DFT results

[LAK] CsIn4Br5 (#87): electron band mass = 0.59 mₑ
[GGA-PBEsol] Al3AsSb2 (#156): ΔHf = -0.19 eV atom⁻¹
[GGA-PBEsol] PbSnSSe (#160), -1% isotropic strain within the (0001) plane: elastic strain energy = 1.403 meV per atom, avg. in-plane stress (+ = tension) = -0.814 GPa
[mBJ] NaCa2SbO (#123): computed band gap Eg = 1.29 eV
[r²SCAN] dhcp Pd, under uniaxial strain of +0.8% in the [11-20] direction: a-axis lattice constant = 2.748 Å, unit cell dimension c = 9.089 Å, density = 11.81 g/cm³, mean nearest-neighbour distance = 2.748 Å, shortest bond length from Pd to its first coordination sphere = 2.748 Å, maximum first-shell bond length around palladium = 2.788 Å; vs measured: unstrained Pd (cubic, Fm-3m): density = 12.02 g/cm³ (293 K)
[PET-OMAD-S+D3(BJ) (machine-learned potential)] Li2HgBr4 (I-42m), at 1 GPa: average volume per atom = 24.8 Å3/atom
[r²SCAN] Rb2K2Sr3CaSb4 (#42): wavenumber of the lowest-lying optical phonon at the Brillouin zone centre (negative if imaginary) = 32.87 cm⁻¹, mean high-frequency relative permittivity = 5.416, static refractive index n(0) averaged over directions = 2.327
[GGA-PBEsol] Li2CdSnBr6 (#146): wavenumber of the lowest-lying optical phonon at the Brillouin zone centre (negative if imaginary) = 51.53 cm⁻¹, mean high-frequency relative permittivity = 4.778, static refractive index n(0) averaged over directions = 2.186